crystal & space group & system & theory & remark & result \\
\hline
CHCN* → CHC* + N* on θ-CuAl$_2$(101) (Al/Cu-terminated) & - & - & rev-vdW-DF2 & this method missed its lab check; the surface itself rearranges & activation barrier from the adsorbed reactant 1.18 eV \\
bare β-Ga$_2$O$_3$ (010) surface & - & surface O atom (bonded to 2 Ga, and to Si of the adsorbate; level with the adsorbate-free surface's top heavy atom) beside reacted SiH2I2 (split into SiH2 (on O) and 2 × I (on Ga)), at a coverage of 0.73/nm² & HSE06 ΔSCF on r²SCAN+rVV10 geometries & its lab check passed, but had no case like this; the surface is metastable, as it has a lower form; other products may be lower & core-level O 1s binding energy (from the vacuum level of the adsorbate-free surface, calibrated to one measured line) 537.85 eV; core-level O 1s binding-energy shift (relative to the substrate's own line) 1.56 eV \\
an O vacancy with added 2 H near the interface of amorphous La2O3 on amorphous SiO2 & - & 1.6 Å into the amorphous SiO2 from interface 1 & hybrid DFT (HSE06) & one site in one model; the defect moves or rebonds away from this site; the passivant doesn't stay bonded at the defect; an unsure charge correction; its depth differs with its charge; not checked against measurements & passivation reaction energy (negative if exothermic) exchanging atoms with H2 molecules (Fermi level at mid-gap of amorphous La2O3) -1.94 eV \\
heavily doped ZnTe (F-43m) with 3.12% substitution of Zn by In ([In] = 5.6×10²⁰ cm⁻³) & - & without spin-orbit coupling, r2SCAN+rVV10 cell size and shape kept as before doping, periodically spaced neutral dopants & DFT (r2SCAN) & not checked against measurements; its carriers are neither clearly free nor bound & theoretical mean energy of the majority-spin In s level in the gap (above the valence band edge) 1.77 eV; theoretical bottom of the majority-spin In s level in the gap (above the valence band edge) 1.44 eV; theoretical top of the majority-spin In s level in the gap (above the valence band edge) 1.86 eV; filling of the majority-spin In s level in the gap 96 %; share on In of the majority-spin In s level in the gap 35 % \\
elementary step CHCH(CH)O* + * → CHCHO* + CH* on Ir(100) & - & - & RPBE//rev-vdW-DF2 & - & activation barrier from the adsorbed reactant 0.55 eV \\
Zn$_2$SnO$_4$ (P$_{4122}$) with 12.5% W substitution for Sn (1.5×10²¹ cm⁻³) & - & neutral dopants on a regular lattice, r2SCAN cell of the dopant-free crystal, SOC off & LAK on r²SCAN geometries & not checked against measurements; dopant states pin the Fermi level, so the carrier count is an estimate & shift of the valence band edge on doping (aligned at the host's cores) -0.017 eV; spectral weight kept by the valence band edge 98 %; share of the valence band edge on W 0.2 %; spin splitting of the valence band edge (minority minus majority) 0.014 eV; shift of the conduction band edge on doping (aligned at the host's cores) 0.104 eV; spectral weight kept by the conduction band edge 74 % \\
orthorhombic ordered Mg$_{0.5}$Zn$_{0.5}$O & Pmc2$_1$, #26 & ruthenium interstitial defect (Ru$_{\mathrm{i}}$), ordered alloy & G0W0 from r²SCAN + r²SCAN relaxation energies & a lower state may be missing; less sure for a partly filled d or f shell; an unsure finite-size correction; the host's gap may be too narrow; not converged with the cell's size; not checked against measurements & transition level above valence band (+3/+2) 1.69 eV \\
the aqueous cleavage of the Si-O bond of SiF3-OSi(OH)3 (a cluster model of SiO2) by H3PO4 with H3O⁺ & - & 3 further explicit waters, etchant at 1 mol/L, its parts already together, a second alternative to the lowest path found, associative path & ωB97M-V/SMD//B3LYP-D4 & this method missed its lab check & Gibbs energy barrier at 25 °C (largest rise from the reactants or any minimum reached first) 65.5 kJ/mol \\
alpha-quartz SiO$_2$ & - & boron interstitial defect (B$_{\mathrm{i}}$), total magnetic moment 0 μB for q = -1 and 1 μB for q = -2, metastable configuration at q = -2 & hybrid DFT (HSE06) & such barriers missed their lab check, and real ones can be far lower & classical capture barrier from the configuration-coordinate curves (electron capture at charge -1) 0.22 eV; Marcus capture barrier (electron capture at charge -1) 0.20 eV \\
the aqueous equilibrium [Ba(C6H4O2)(H2O)6] + H2O ⇌ [Ba(C6H4O2)(OH)(H2O)6]⁻ + H⁺ & - & ligand, in any protonation state: catecholate & ωB97M-V/SMD//B3LYP-D4 with no outer waters and a literature proton hydration energy & this method missed its lab check; the method's mean absolute error on like measurements is 4.1 log units & pKa at 25 °C 16.4; standard Gibbs energy of reaction at 25 °C 93.6 kJ/mol \\
4H-SiC & - & beryllium–beryllium complex (Be$_{\mathrm{Si}}$–Be$_{\mathrm{Si}}$), 4H polytype, charge -1, spin 1/2, on the hexagonal site of Si and the hexagonal site of Si, about C1 symmetry, nucleus: C with 1 Be at 1.80 Å and 3 Si at 1.84 to 1.86 Å, 3.21 Å from the atom with the most spin & PBEsol on HSE06 geometries & - & isotropic ¹³C hyperfine coupling a 9.80 MHz; axial ¹³C hyperfine coupling b (A∥ = a + 2b) 6.68 MHz; net spin on the atom (in its Voronoi cell) 0.064 electrons \\
amorphous Ga-Zn oxide (Ga:Zn = 5:1) & - & Ga atom (bonded to 4 O; 3.33 Å from the defect) at an O vacancy holding two H (charge 0; as two H on metals; the missing O was bonded to 2 Ga and 1 Zn; nearest metals Ga at 1.7 Å, Ga at 1.9 Å, Zn at 2.0 Å, Ga at 3.0 Å and Ga at 3.2 Å) & LAK on r²SCAN geometries & such values missed their lab check; a learned potential made the glass & quadrupole coupling C_Q of ⁷¹Ga 21.4 MHz \\